DFT results

r²SCAN gives Al₂B₄PN₅ (space group C222) a hole conductivity effective mass (directional harmonic mean) of 0.675 m_0 and an excess enthalpy over a mechanical mixture of I4̄m2 AlB₂N₃ and I4̄m2 AlB₂P₃ of 165.5 meV per atom.
SevenNet-l3i5+D3(BJ) (machine-learned potential) predicts that a Ga_Si center in Cu₂HgSiSe₄ (space group I4̄) (1 of 4 replaced) has a ΔE_sub of -0.40 eV.
SevenNet-0+D3(BJ) (machine-learned potential) predicts that a 2D slab of H₃OF (space group Pnma) (number of layers: 1) has an enthalpy of formation of -1.36 eV/atom.
In experiments on NiSi2 (Fm-3m), the work function is 5.03 eV. GGA-PBE predicts that the (110) surface plane of fluorite-type nickel disilicide (3.8 Å thick film) has a WF of 4.51 eV.
r²SCAN+rVV10 gives BiSbSeTe₂ (space group R3m) (remark: doubtful: it includes the strain energy of another functional's geometry) an enthalpy of formation of -0.21 eV/atom.
Experiment gives ZnO (P63mc) an electron affinity of 4.3 eV (quoted as conduction band energy). GGA-PBEsol predicts that the (110) surface plane of zinc-blende ZnO (8.1 Å thick film) has an electron affinity (EA) of 4.78 eV.
GGA-PBE gives a Zr_Ta center in TaCuS₂ (space group P6₃mc) (1 of 8 replaced) a cell length a of 3.412 Å, a length of lattice vector c of 13.23 Å, a mean dopant-site bond length (CN = 6) of 2.558 Å and a relative change in mean atomic volume of 1.347 %.
r²SCAN gives the (100) surface plane of CoNi₂Si₆ (space group Immm) (7.5 Å thick film) (remark: doubtful: it includes the strain energy of another functional's geometry) a γ_surf of 1.55 J/m².
MACE-MPA-0 (machine-learned potential) predicts that a Si_Sb center in Ba₂AgSb (space group Fm3̄m) (1 of 8 replaced) has a ΔE_sub of 1.77 eV.
DFT-LDA predicts that a 2D slab of W₄SeTe₇ (space group Pm) (2L) has a WF of 4.56 eV.
r²SCAN+rVV10 predicts that a 2D slab of LaYGeI₂ (space group R3m) (2L) (remark: doubtful) has an ionization energy of 5.00 eV.
DFT-LDA predicts that In2Ga2P3Bi (space group Cm) (remark: doubtful) has a DOS within ~0.2 eV of E_F of 0.082 states/eV per atom.
r²SCAN+rVV10 predicts that the (010) surface plane of PtNiGe₂ (space group Pmc2₁) (12.1 Å thick film) has a WF of 4.82 eV.
HSE gives Cu substituting for Zn in MgZnGeO4 (space group Imma) (1 in 4) a computed electronic gap between occupied and empty levels of 2.846 eV, a net spin magnetic moment per cell of 1 μB and a largest local magnetic moment (spin contribution) of 0.770 μB.
GGA-PBEsol gives a Co_Pd center (9-fold site) in YPdAl (space group P31m) (1 of 9 replaced) a DOS within ~0.4 eV of E_F of 0.685 states/eV per atom.
GGA-PBE gives an As_S center in Be₄Se₃S (space group P4̄3m) (1 of 4 replaced) a computed widest gap in the density of states around E_F of 2.243 eV and a computed electronic gap between occupied and empty levels of 0.000 eV.